Computed values

crystal	symmetry	case	theory	remark	result
Sr3Cr2O8	C2	(100) surface, 4.3 Å film	HSE06	-	E_vac − E_VBM 4.54 eV
SrMoNiP2	I-4m2	-	PBEsol	-	frequency of the lowest Γ-point optical mode (negative values denote imaginary frequencies) 95.51 cm⁻¹
ZrTa3Ga2(110)	Fmm2	6.7 Å thick	HISS	-	D(E) averaged from about 0.2 eV below to about 0.2 eV above E_F 0.527 states/eV per atom
ordered Sn0.0625Ge0.125Si0.8125	Cm	Si_{Ge}^0 center (next to 1 Ge, 2 Si and 1 Sn), supercell size: 32 atoms, reference: pure elements	LDA	doubtful: it includes the strain energy of another functional's geometry	formation energy E_f 0.03 eV
La2IrRh3Ga4	P-4m2	neutral N interstitial, 30-atom cell, from the pure elements	r²SCAN+SOC	doubtful: it includes the strain energy of another functional's geometry	formation energy E_f 0.13 eV
CsSnSe3(100)	P-1	17.7 Å thick	TM	-	electron affinity χ 3.72 eV
Zr2RuZn	P4/mmm	-	r2SCAN	doubtful	avg. Fermi velocity v_F 3.748 10⁵ m/s
NbMoCN	P-6m2	neutral Nb-on-Mo antisite, 32-atom cell, from the pure elements	BEEF-vdW	doubtful: it includes the strain energy of another functional's geometry	formation energy E_f -0.77 eV
LiMgCl2Br	P2_1/m	-	HSE06	-	theoretical E_gap 6.15 eV
D019 Ti3In	-	Sc_{Ti} center, 1/18 substitution	r²SCAN+rVV10	-	substitutional energy 0.14 eV
VTa3NbC5	R3m	Vac_{Ta}^0 center (site 2 of 3), supercell size: 40 atoms, reference: pure elements	SevenNet-0 (machine-learned potential)	-	formation energy E_f 4.03 eV
nickel germanide (NiGe)	P4/nmm	-	HSE06	doubtful: it includes the strain energy of another functional's geometry	ΔH_f -0.24 eV atom⁻¹